Computed values

PET-OMat-S (machine-learned potential) gives Be2SSe [P-4m2] (under 2 GPa) a mean lattice thermal conductivity at 300 K of 88.95 W/(m K), a lattice thermal conductivity across the c axis at 300 K of 97.39 W/(m K), a lattice thermal conductivity along the c axis at 300 K of 72.09 W/(m K) and a mean lattice thermal conductivity at 300 K with a single isotope of each element of 125.6 W/(m K).

PET-MAD-S 1.6+D3(BJ) (machine-learned potential) gives wurtzite zinc telluride [P63mc] a mean lattice thermal conductivity at 300 K of 27.88 W/(m K), a lattice thermal conductivity across the c axis at 300 K of 27.30 W/(m K), a lattice thermal conductivity along the c axis at 300 K of 29.02 W/(m K) and a mean lattice thermal conductivity at 300 K with a single isotope of each element of 29.19 W/(m K). Experiment gives ZnTe (F-43m) a thermal conductivity of 0.18 W/(cm K) (300 K, lattice part). Experiment gives ZnTe (cubic, F-43m) a thermal conductivity of 0.18 W/(cm K), or 18 W/(m K) (300 K).

r²SCAN predicts that PNO [I212121] (remark: doubtful: two programs disagree under PBEsol) has a mean lattice thermal conductivity at 300 K of 59.76 W/(m K) and a mean lattice thermal conductivity at 300 K with a single isotope of each element of 59.83 W/(m K).

PET-OMat-S (machine-learned potential) predicts that BeTe [F-43m] has a mean lattice thermal conductivity at 300 K of 78.25 W/(m K) and a mean lattice thermal conductivity at 300 K with a single isotope of each element of 158.1 W/(m K).